PBEsol run on C4 Ta3 Ti1 in I4/mmm finished: N(E) within ~0.2 eV of EF = 0.303 states/eV per atom